1. RhCl(PF₃)₂ adsorbed on the Rh(211) surface: rev-vdW-DF2 (remark: a bond is so stretched that an adsorbate may be little more than its pieces; some starts fell apart, so it may be short-lived) nearest-neighbor distance from adsorbate Rh to surface Rh 2.67 Å, smallest bond length between Cl of the adsorbate and Rh of the surface 2.47 Å, smallest bond length between P of the adsorbate and Rh of the surface 2.43 Å, longest intra-adsorbate Rh-P bond length 2.27 Å, longest intra-adsorbate F-P bond length 1.61 Å
2. an N vacancy near the interface of SiO2 on GaN(1-100), 3.3 Å into the GaN from interface 1, total charge +2, reaction: H in the N vacancy → the vacancy + H on a nearby anion: DFT-HSE06 (remark: one path at one site in one model; not checked against measurements) forward energy barrier 2.03 eV, reverse barrier 1.20 eV, energy of reaction (final minus initial state) 0.84 eV